trigonal lanthanum lutetium oxide LaLuO₃ (P3m1) (at 12 GPa) was studied in PET-OMat-S (machine-learned potential) (remark: without LO-TO splitting), where its highest optical phonon frequency at Γ equals 551 cm⁻¹.
Within vdW-DF, orthorhombic CdMg₂SeTe₂ (C222) is found to have a direction-averaged hole mass mh (harmonic mean) of 0.669 m_e.
CsAuS3 (C2/c) was studied in mBEEF, where its cell volume per atom equals 34 Å3/atom.
tetragonal Zr₂N₂O (I4/mmm) was studied in WC (remark: doubtful), where its direction-averaged hole mass mh (harmonic mean) equals 0.724 m_e.
Within MACE-MPA-0 (machine-learned potential), rhombohedral copper selenide Cu₃Se₂ (R32) is found to have a lowest q = 0 optical phonon frequency ν_opt (minus sign if imaginary) of 86.09 cm⁻¹.
TiNbO4 (I-4m2) was studied in PBEsol+DMFT, where its calculated VBM–CBM gap equals 0.0 eV.
Within r2SCAN meta-GGA, GaB4P4Sb (I-4) is found to have a direction-averaged hole mass mh (harmonic mean) of 0.331 m_e.
monoclinic WOBr₃ (C2/m) (-1% uniaxial strain along [100]) was studied in r2SCAN+rVV10, where its electronic density of states near the Fermi level (within about 0.2 eV) equals 0.872 states/eV per atom.
Within PET-OMat-S+D3(BJ) (machine-learned potential), monoclinic copper fluoride CuF₃ (C2/m) (-2.4% biaxial strain in the (001) plane, other dimensions held) is found to have a lowest q = 0 optical phonon frequency ν_opt (minus sign if imaginary) of 153.4 cm⁻¹.
Within rVV10+SOC, Mg2Hg2STe3 (Pmm2) is found to have a lowest q = 0 optical phonon frequency ν_opt (minus sign if imaginary) of 18.37 cm⁻¹.
tetragonal RuPt intermetallic (I4₁/amd) was studied in r2SCAN meta-GGA, where its ΔEf equals 0.0 eV/atom.
Within DFT (PBEsol), rhombohedral MgSrPdAg intermetallic (R3m) is found to have an electronic density of states near the Fermi level (within about 0.2 eV) of 0.371 states/eV per atom, a mean magnitude of the group velocity on the Fermi surface of 7.632 10⁵ m/s, a G_VRH of 23.29 GPa, an E_Hill of 59.34 GPa, an elastic constant C11 of 93.19 GPa and an elastic constant C12 of 37.55 GPa.
Within LDA (VWN), tetragonal MgPt₂Ga intermetallic (I4/mmm) is found to have a calculated VBM–CBM gap of 0.0 eV.
Within r2SCAN+D3(BJ)-ATM, trigonal cesium yttrium lutetium sulfide Cs₂YLuS₄ (P3̄m1) (remark: without LO-TO splitting) is found to have a highest optical phonon frequency at Γ of 308 cm⁻¹.
cubic Mg₃ZrPt₄ intermetallic (Im3̄m) was studied in r2SCAN meta-GGA, where its volumetric mass density equals 11.89 g cm⁻³, its mean nearest-neighbor separation equals 2.777 Å, its lattice parameter a equals 6.414 Å and its avg. NN distance at the Pt site (8 neighbors) equals 2.777 Å.
Cu2Si (Fm-3m) was studied in r2SCAN meta-GGA, where its lowest q = 0 optical phonon frequency ν_opt (minus sign if imaginary) equals 165.8 cm⁻¹.